- C4 Cr2 Si1 Zr1 (space group P3m1, trigonal): r2SCAN formation energy per atom 0.12 eV per atom
- ordered Ta1.5Nb1.5Pt (space group Pmm2, orthorhombic): AM05 (remark: doubtful: it includes the strain energy of another functional's geometry) formation energy per atom -0.41 eV per atom
- Cd1 O3 Sr2 (space group C2/c, monoclinic): HSE06 formation energy per atom -2.18 eV per atom
- Ge4SiC5 (space group R3m): r²SCAN+rVV10 formation energy per atom 0.80 eV per atom
- Bi2 Hg3 K2 Rb1 (space group P3m1, trigonal): HSE06 (remark: doubtful: it includes the strain energy of another functional's geometry) formation energy per atom -0.23 eV per atom
- Co1 In2 (space group Fm-3m, cubic): r2SCAN (remark: doubtful: a missing or small moment may come from starting with too little spin, or none) formation energy per atom 0.14 eV per atom
- Ce1 P2 Ru2 (space group I4/mmm, tetragonal): r2SCAN formation energy per atom -1.10 eV per atom
- Mg2 Mo1 N3 (space group C2/c, monoclinic): r2SCAN formation energy per atom -0.91 eV per atom
- Al2 Hf1 Ti2 Zn2 (space group Cm, monoclinic), Cm order with 50% unlike pairs: SevenNet-0 (machine-learned potential) formation energy per atom -0.34 eV per atom
- Cu2 Si2 U1 (space group P4/nmm, tetragonal): MACE-MPA-0 (machine-learned potential) formation energy per atom -0.25 eV per atom
- SnGeSe2 (space group C2/m): AM05 (remark: doubtful: it includes the strain energy of another functional's geometry) formation energy per atom -0.37 eV per atom
- Cu4 Ni2 Pt1 (space group P-1, triclinic): PBEsol formation energy per atom -0.04 eV per atom